DFT results

With PBEsol, we obtain for Mg substituting for Zn (Mg_Zn) (site 2 of 2) in hexagonal ZnCa (P6₃/mmc, no. 194) (sublattice concentration 1/16) a density of states within about 0.4 eV of the Fermi level of 0.756 states/eV per atom. With LDA, we obtain for tetragonal GaSc₂YC (P4/mmm, no. 123) a density of states within about 0.4 eV of the Fermi level of 0.453 states/eV per atom. Calculations on Tl substituting for Al (Tl_Al) in hexagonal AlV₄MgC₂ (P6̄m2, no. 187) (sublattice concentration 1/4) with r²SCAN+rVV10+SOC yield a density of states within about 0.4 eV of the Fermi level of 0.612 states/eV per atom. Calculations on orthorhombic Y₄As₃Te (Pmmm, no. 47) with HSE06 yield a density of states within about 0.4 eV of the Fermi level of 0.210 states/eV per atom. Calculations on Ga substituting for Cu (Ga_Cu) in orthorhombic lanthanum cuprate (sublattice concentration 1/4) with PBEsol yield a density of states within about 0.4 eV of the Fermi level of 0.080 states/eV per atom. With r²SCAN, we obtain for neutral antisite Cu on the Sc sublattice (Cu_Sc) (site 3 of 3) in tetragonal Zn₄CuSc₅ (P4/mmm, no. 123) (40 atoms per supercell) a density of states within about 0.4 eV of the Fermi level of 0.711 states/eV per atom. With optPBE-vdW, we obtain for orthorhombic Ag₃CuZr₂Si₄ (C222, no. 21) a density of states within about 0.4 eV of the Fermi level of 0.337 states/eV per atom and an energy of mixing from ZrCu2Si2 and ZrAg2Si2 in the I4/mmm structure of 19.88 meV/atom. Calculations on Mn substituting for Fe (Mn_Fe) in tetragonal Fe₂BaC₂ (I4/mmm, no. 139) (sublattice concentration 1/10) with PBEsol yield a density of states within about 0.4 eV of the Fermi level of 0.766 states/eV per atom. With HSE06, we obtain for Rb substituting for Ba (Rb_Ba) (site 1 of 2) in 9R-barium ruthenate (16.7% Rb-doped) a density of states within about 0.4 eV of the Fermi level of 0.367 states/eV per atom. Calculations on orthorhombic Sr₂CuO₃ (distrontium cuprate) (Immm, no. 71) with WC yield a density of states within about 0.4 eV of the Fermi level of 0.130 states/eV per atom. With r²SCAN, we obtain for Na substituting for Ge (site 1 of 2) in Pt2Ge (P31m) (1 in 9) a density of states within about 0.4 eV of the Fermi level of 0.374 states/eV per atom. Calculations on a neutral C vacancy (site 3 of 3) in Ti5Nb3C4 (Cm) (24-atom cell) with HSE06 yield a density of states within about 0.4 eV of the Fermi level of 0.465 states/eV per atom. Calculations on trigonal Fe₃La₂ (P3̄m1, no. 164) with PBEsol yield a density of states within about 0.4 eV of the Fermi level of 1.235 states/eV per atom, a spin polarisation near the Fermi level of 1.07 % and a largest spin moment on one atom of 1.643 μB. Calculations on a neutral H interstitial (Hᵢ) in cubic Zn₂Ti₃N (P4₁32, no. 213) (24 atoms per supercell) with MS0 yield a density of states within about 0.4 eV of the Fermi level of 0.808 states/eV per atom. Calculations on Bi substituting for Te (site 3 of 6) in WMoSeTe3 (Pm) (8.33% Bi) with r²SCAN+D3(BJ) yield a density of states within about 0.4 eV of the Fermi level of 0.351 states/eV per atom. With HSE06, we obtain for Ti substituting for Ta (Ti_Ta) in orthorhombic Al₂Ta (Pnma, no. 62) (sublattice concentration 1/8) a density of states within about 0.4 eV of the Fermi level of 0.308 states/eV per atom. Calculations on Hf substituting for Ti (Hf_Ti) (site 2 of 3) in monoclinic ZnRu₆Ti₅ (C2/m, no. 12) (sublattice concentration 1/10) with optB88-vdW yield a density of states within about 0.4 eV of the Fermi level of 0.479 states/eV per atom. With AM05, we obtain for a neutral Ti-site vacancy (V_Ti) (site 2 of 2) in hexagonal GaTi₆Si (P6̄m2, no. 187) (24 atoms per supercell) a density of states within about 0.4 eV of the Fermi level of 1.112 states/eV per atom. With HSE06, we obtain for a neutral Zn-site vacancy (V_Zn) in triclinic ZnMo₂O₄ (P1̄, no. 2) (42 atoms per supercell) a density of states within about 0.4 eV of the Fermi level of 0.125 states/eV per atom. With r²SCAN, we obtain for Nb substituting for Mo in alpha-MoB2 (P6/mmm) (5.56% Nb) a density of states within about 0.4 eV of the Fermi level of 0.446 states/eV per atom. With r²SCAN+D3(BJ), we obtain for hexagonal GaBaGe (P6̄m2, no. 187) a density of states within about 0.4 eV of the Fermi level of 0.438 states/eV per atom. With r²SCAN-L, we obtain for YbNi4P2 (P42/mnm) a density of states within about 0.4 eV of the Fermi level of 0.698 states/eV per atom. Calculations on Pd substituting for Ni (Pd_Ni) (next to 3 Cr and 9 Ni) in hexagonal Ni₅Cr (P6̄2m, no. 189) (sublattice concentration 1/30) with BEEF-vdW yield a density of states within about 0.4 eV of the Fermi level of 1.646 states/eV per atom, a spin polarisation near the Fermi level of 20.48 %, a net spin moment of the cell of 12.84 μB and a largest spin moment on one atom of 1.700 μB. With r²SCAN, we obtain for Pt10InGa5 (P2/m) a density of states within about 0.4 eV of the Fermi level of 0.274 states/eV per atom, a shear modulus (Hill average) of 49.93 GPa, a Young's modulus (Hill average) of 137.6 GPa, an energy of mixing from Pt5Ga3 and Pt5In3 in the Pbam structure of 18.54 meV/atom, a Poisson's ratio (Hill average) of 0.378 and a longitudinal speed of sound in a polycrystal of 3.943 km/s.